Relaxed structures from a DFT study of interstitial F in amorphous Ga-Zn oxide (Ga:Zn = 1:2)

They can include metastable forms and reference structures, such as a clean host or a free molecule. Learned potentials proposed many of the starting structures, and made any amorphous part.

A periodic cell (FGa24O84Zn48, charge -1), relaxed in r2SCAN:
157
Lattice="12.448 0 0 0 12.448 0 0 0 12.448" pbc="T T T"
Zn 6.05 10.539 0.116
Zn 12.273 10.493 0.089
O 6.446 0.048 0.166
Zn 8.861 2.754 0.175
Zn 6.413 4.395 0.188
Ga 11.727 4.374 0.233
Ga 8.969 5.817 0.313
O 10.792 5.935 0.284
O 11.382 12.206 0.297
Ga 8.312 12.263 0.272
Zn 4.879 7.323 0.387
Zn 9.33 9.057 0.386
O 2.988 7.383 0.614
Zn 11.864 7.473 0.714
O 2.844 12.406 0.695
Ga 2.408 1.719 0.869
O 10.71 3 0.906
Zn 11.949 1.474 1.039
O 7.055 2.727 1.006
Zn 2.55 5.519 1.035
O 4.003 2.575 1.207
O 5.718 8.996 1.212
Zn 5.57 1.381 1.319
O 0.744 4.727 1.272
O 6.069 6.025 1.271
Zn 2.164 10.74 1.514
Zn 7.189 7.687 1.701
O 8.976 12.021 1.925
O 8.703 5.247 2.071
O 0.28 10.733 2.138
O 8.756 8.653 2.16
O 1.155 2.034 2.257
Zn 10.834 11.613 2.346
O 12.231 7.866 2.516
Zn 10.055 4.114 2.817
Ga 4.91 9.508 2.837
O 3.511 10.659 2.814
O 2.798 4.736 2.911
Zn 7.375 2.527 2.965
Ga 1.034 3.939 2.964
Zn 6.939 5.318 2.968
O 6.349 0.849 3.089
Zn 4.224 3.333 3.099
Zn 7.61 11.807 3.25
O 11.445 0.771 3.398
O 9.194 2.514 3.375
Ga 12.383 9.458 3.415
O 11.771 4.542 3.625
O 4.399 7.892 3.576
O 6.356 10.392 3.55
O 6.042 3.785 3.728
O 10.644 10.121 3.792
Ga 0.712 1.19 3.894
Zn 11.916 6.484 3.862
Ga 9.307 8.697 3.85
Zn 3.425 12.124 4.018
Zn 3.094 6.35 4.113
O 7.21 6.92 4.083
O 3.821 1.761 4.25
Ga 10.048 1.392 4.478
O 1.062 2.869 4.662
O 1.281 6.634 4.665
O 10.268 7.305 4.668
O 1.605 12.322 4.685
Zn 5.57 1.026 4.865
Ga 5.629 7.401 4.893
O 8.976 12.383 4.898
O 0.734 9.52 5.075
O 8.383 9.411 5.271
O 8.487 4.406 5.437
O 4.604 5.939 5.355
Zn 8.635 6.276 5.35
Zn 6.484 10.327 5.444
Zn 9.842 10.771 5.538
O 4.677 11.768 5.533
Zn 6.756 3.682 5.644
Zn 12.09 3.785 5.59
Zn 2.763 2.495 5.715
Ga 1.149 7.925 5.941
O 10.809 2.16 5.995
Zn 0.944 11.206 6.122
O 6.802 1.696 6.175
O 5.676 8.697 6.16
O 2.724 4.234 6.581
Zn 10.58 7.944 6.582
Zn 8.174 0.419 6.663
O 11.253 4.95 6.752
Zn 9.64 3.804 6.862
Ga 4.315 5.082 6.937
O 2.673 7.896 6.983
Zn 4.032 9.271 6.971
Ga 3.662 12.198 7.001
O 8.821 7.161 7.133
O 7.3 11.116 7.078
O 2.694 1.272 7.209
O 5.649 3.897 7.238
O 12.332 7.682 7.203
O 10.18 9.829 7.193
Zn 8.152 9.081 7.329
O 2.534 10.724 7.256
O 11.992 12.003 7.33
Ga 11.305 1.277 7.733
F 0.226 2.675 7.664
Zn 5.916 2.12 7.924
O 9.464 1.024 7.978
Zn 1.79 3.908 8.139
Zn 11.887 6.029 8.152
O 4.969 0.367 8.26
Ga 11.226 10.677 8.434
O 4.108 6.053 8.516
O 4.935 9.969 8.54
Ga 6.099 11.337 8.452
O 9.025 4.263 8.605
Ga 2.595 7.088 8.609
Ga 8.993 6.111 8.677
O 1.306 5.753 8.968
Zn 2.981 1.169 9.148
Zn 1.8 10.321 9.123
O 7.935 9.096 9.324
O 10.579 6.793 9.406
O 12.438 9.702 9.39
O 7.337 6.111 9.532
Zn 8.541 1.18 9.589
O 6.915 2.214 9.626
O 11.708 1.403 9.677
O 2.162 2.89 9.706
O 10.126 11.265 9.834
O 7.198 11.938 9.822
Zn 7.513 4.079 9.906
O 2.664 8.437 9.918
Zn 5.354 5.917 9.961
O 2.244 11.99 9.955
Zn 4.578 9.159 10.198
Ga 8.458 10.596 10.157
Zn 11.544 8.191 10.296
Ga 0.533 2.447 10.472
Zn 7.363 7.735 10.592
Zn 6.018 0.931 10.815
Ga 1.221 5.44 10.819
O 4.122 1.319 10.947
O 12.312 4.172 10.915
O 5.494 4.27 10.944
Zn 10.866 0.248 10.965
O 5.407 7.624 10.973
Zn 3.807 3.334 11.111
O 0.609 7.114 11.444
O 4.567 10.681 11.384
Ga 3.325 12.014 11.413
O 9.047 1.059 11.543
O 2.757 4.911 11.623
O 8.343 4.42 11.735
Ga 2.076 8.256 11.738
O 8.191 10.488 12.014
O 0.977 1.883 12.145
O 11.098 8.991 12.103
O 1.661 9.949 12.226
O 8.26 7.452 12.286

A periodic cell (FGa24O84Zn48, charge -1), relaxed in HSE06:
157
Lattice="12.448 0 0 0 12.448 0 0 0 12.448" pbc="T T T"
Zn 6.043 10.544 0.108
Zn 12.277 10.485 0.107
O 6.448 0.051 0.157
Zn 8.862 2.757 0.166
Zn 6.416 4.396 0.177
Ga 11.726 4.376 0.233
Ga 8.968 5.816 0.319
O 10.788 5.93 0.29
O 11.396 12.208 0.298
Ga 8.307 12.263 0.265
Zn 4.888 7.332 0.381
Zn 9.318 9.058 0.381
O 2.997 7.364 0.602
Zn 11.857 7.469 0.721
O 2.83 12.405 0.679
Ga 2.409 1.715 0.873
O 10.712 3.002 0.899
Zn 11.959 1.481 1.024
O 7.06 2.729 1.004
Zn 2.542 5.508 1.03
O 4 2.556 1.223
O 5.719 9.005 1.215
Zn 5.582 1.382 1.321
O 0.736 4.721 1.274
O 6.077 6.029 1.264
Zn 2.169 10.74 1.513
Zn 7.189 7.695 1.695
O 8.973 12.01 1.91
O 8.703 5.242 2.069
O 0.285 10.729 2.145
O 8.767 8.636 2.16
O 1.151 2.028 2.254
Zn 10.836 11.622 2.349
O 12.232 7.87 2.522
Zn 10.057 4.109 2.814
Ga 4.916 9.513 2.842
O 3.526 10.667 2.805
O 2.79 4.729 2.91
Zn 7.381 2.528 2.959
Ga 1.033 3.932 2.961
Zn 6.935 5.321 2.962
O 6.355 0.854 3.091
Zn 4.222 3.323 3.107
Zn 7.612 11.814 3.242
O 11.443 0.767 3.412
O 9.198 2.519 3.394
Ga 12.384 9.458 3.418
O 11.777 4.543 3.623
O 4.398 7.899 3.571
O 6.361 10.395 3.552
O 6.047 3.784 3.725
Ga 9.319 8.692 3.843
O 10.646 10.116 3.787
Ga 0.709 1.188 3.887
Zn 11.924 6.487 3.867
Zn 3.421 12.113 4.035
Zn 3.086 6.348 4.106
O 7.191 6.91 4.091
O 3.822 1.761 4.264
Ga 10.051 1.393 4.486
O 1.059 2.861 4.651
O 1.283 6.655 4.669
O 10.266 7.303 4.665
O 1.601 12.328 4.682
Zn 5.568 1.024 4.865
Ga 5.612 7.394 4.889
O 8.981 12.386 4.901
O 0.729 9.524 5.078
O 8.395 9.395 5.265
O 4.584 5.945 5.36
Zn 8.62 6.289 5.358
Zn 6.5 10.298 5.443
O 8.484 4.421 5.464
Zn 9.836 10.764 5.525
O 4.677 11.768 5.539
Zn 6.758 3.682 5.643
Zn 12.075 3.77 5.575
Zn 2.748 2.483 5.724
Ga 1.149 7.935 5.946
O 10.807 2.154 6
O 5.661 8.69 6.146
Zn 0.954 11.215 6.126
O 6.803 1.695 6.175
O 2.723 4.221 6.591
Zn 10.575 7.955 6.569
Zn 8.176 0.42 6.66
O 11.281 4.925 6.775
Zn 9.649 3.823 6.873
Ga 4.306 5.076 6.934
O 2.658 7.91 7.002
Zn 4.032 9.269 6.975
Ga 3.677 12.193 7.011
O 8.827 7.164 7.142
O 7.308 11.11 7.074
O 2.706 1.258 7.213
O 5.638 3.898 7.229
O 12.322 7.68 7.188
O 10.179 9.837 7.189
Zn 8.172 9.086 7.343
O 2.539 10.731 7.262
O 11.992 12 7.339
Ga 11.305 1.269 7.739
F 0.236 2.643 7.663
Zn 5.923 2.124 7.919
O 9.469 1.018 7.981
Zn 1.767 3.923 8.139
Zn 11.885 6.043 8.153
O 4.982 0.36 8.259
Ga 11.221 10.678 8.432
Ga 6.108 11.334 8.44
O 4.1 6.051 8.509
O 4.949 9.968 8.534
O 9.034 4.277 8.618
Ga 2.596 7.087 8.615
Ga 8.998 6.118 8.683
O 1.306 5.76 8.977
Zn 2.951 1.166 9.148
Zn 1.788 10.326 9.123
O 7.943 9.105 9.334
O 10.578 6.803 9.408
O 12.429 9.699 9.378
O 7.341 6.12 9.528
Zn 8.54 1.185 9.588
O 6.919 2.22 9.623
O 11.708 1.407 9.686
O 2.15 2.893 9.7
O 10.128 11.26 9.835
O 7.201 11.938 9.811
Zn 7.519 4.088 9.906
Zn 5.362 5.931 9.945
O 2.664 8.427 9.927
O 2.239 11.987 9.963
Zn 4.569 9.169 10.192
Ga 8.459 10.606 10.156
Zn 11.545 8.195 10.309
Ga 0.528 2.453 10.477
Zn 7.363 7.737 10.592
Zn 6.013 0.928 10.796
Ga 1.214 5.439 10.821
O 4.118 1.322 10.938
O 12.31 4.174 10.92
O 5.489 4.284 10.936
Zn 10.867 0.242 10.967
O 5.41 7.636 10.966
Zn 3.804 3.345 11.078
O 4.564 10.691 11.377
Ga 3.33 12.025 11.408
O 9.049 1.054 11.544
O 0.612 7.108 11.452
O 2.739 4.899 11.621
O 8.343 4.426 11.737
Ga 2.078 8.244 11.742
O 8.188 10.492 12.007
O 0.989 1.899 12.145
O 11.096 8.989 12.117
O 1.659 9.926 12.239
O 8.263 7.447 12.286
